ThCr2Si2-type BaRu₂As₂(1 0 1) slab (No. 139), 7.8 Å slab | GGA-PBEsol | surface energy per unit area: 1.45 J m-2
MgCdSSe (Pmn21), (100) surface, 10.4 Å film | LDA (remark: doubtful: it includes the strain energy of another functional's geometry) | surface energy per unit area: 0.51 J m-2
La₃GaSi(1 0 0) slab (No. 11), 13.7 Å slab | GGA-PBEsol | surface energy per unit area: 1.10 J m-2
Pt₂Pd₈Sn(0 0 1) slab (No. 12), 17.8 Å slab | r²SCAN | surface energy per unit area: 2.01 J m-2
MgIrGe(10-10) slab (No. 189), 11.4 Å slab | r²SCAN | surface energy per unit area: 1.72 J m-2
YHOSe(0 1 0) slab (No. 11), 17.8 Å slab | LDA (remark: doubtful: it includes the strain energy of another functional's geometry) | surface energy per unit area: 0.81 J m-2
LaIr₂GeSi(1 0 0) slab (No. 107), 12.4 Å slab | HISS (remark: doubtful: it includes the strain energy of another functional's geometry) | surface energy per unit area: 1.84 J m-2
Ge₃Si₂C(11-20) slab (No. 156), 3.7 Å slab | GGA-PBEsol | surface energy per unit area: 0.52 J m-2
FePd6Zn5 (C2/m), (100) surface, 6.5 Å film | GGA-PBEsol | surface energy per unit area: 1.44 J m-2
SrAl₂(11-20) slab (No. 191), 11.6 Å slab | PET-OMat-S (machine-learned potential) | surface energy per unit area: 0.97 J m-2
LiO2 (Pbca), (001) surface, 3.7 Å film | HSE | surface energy per unit area: 0.29 J m-2
MgHg4SeTe4 (Imm2), (100) surface, 4.6 Å film | GGA-PBEsol | surface energy per unit area: 0.17 J m-2